DFT results

Crystal & Space group & System & Method & Remark & E_surf [J/m^2] \\
\hline
InFe₂Nb & Fm3̄m, cubic & (110)-oriented surface, 6.4-Å-thick slab & r2SCAN & doubtful: the reference from which the result counts may be unsound & 1.49 \\
Cd₂MgO₃ & Cmc2₁, orthorhombic & (100)-oriented surface, 5.3-Å-thick slab & r²SCAN+D3(BJ) & - & 1.21 \\
Ni3CuAl3 & R3m & (11-20) surface, 5.3 Å film & EAM (force field) & - & 1.44 \\
AlGeO₃ & P3̄1m, trigonal & (101̄0)-oriented surface, 8.4-Å-thick slab & MS-PBEl & doubtful: it includes the strain energy of another functional's geometry & 1.24 \\
BiF3 & P-3c1 & (0001) surface, 10.7 Å film & HSE06 & - & 0.24 \\
RuCrTa₆ & I4/mmm, tetragonal & (100)-oriented surface, 6.7-Å-thick slab & MACE-MPA-0 (machine-learned potential) & - & 2.44 \\
TiTa2Ge6 & C222 & (001) surface, 6.7 Å film & r2SCAN & - & 1.99 \\
CoCr₃ & Cmcm, orthorhombic & (001)-oriented surface, 6.0-Å-thick slab & PBEsol & doubtful & 3.20 \\
Zr₂Y₂N₃ & C2/m, monoclinic & (001)-oriented surface, 11.1-Å-thick slab & LDA & doubtful: it includes the strain energy of another functional's geometry & 1.98 \\
SnIr₂U₂ & P4/mbm, tetragonal & (100)-oriented surface, 7.6-Å-thick slab & PBEsol+SOC & doubtful & 1.98 \\
Ti₄SiBi₂ & I4/mcm, tetragonal & (101)-oriented surface, 6.6-Å-thick slab & HSE06 & doubtful: it includes the strain energy of another functional's geometry & 1.45 \\
GaSc₃ & Pm3̄m, cubic & (311)-oriented surface, 7.8-Å-thick slab & HSE06 & doubtful: it includes the strain energy of another functional's geometry & 1.32 \\